Computed values

Cu (space group Fm-3m), atomic F_ads on the (111) face, unreconstructed stepped (332) surface, 11.7 Å wide terraces, close-packed B steps with triangular microfacets, F adsorbed in hcp hollows at the terrace center every 7.6 Å parallel to the step, each bound to 3 terrace Cu / GGA-PBEsol / height h above the ideal (unrelaxed) terrace: 1.42 Å / d_min(F-Cu): 2.07 Å
Ru (space group P63/mmc), adsorbed atomic Cl on the (0001) surface, unreconstructed, with the B step (close-packed, with a triangular microfacet), on the vicinal (01-19) surface with terraces 10.5 Å wide on average, between A and B steps in turn, one Cl per 8.1 Å of step, with Cl in the terrace's middle, in an fcc hollow, bonded to 3 Ru of the terrace / GGA-PBEsol / height h above the ideal (unrelaxed) terrace: 1.83 Å / d_min(Cl-Ru): 2.43 Å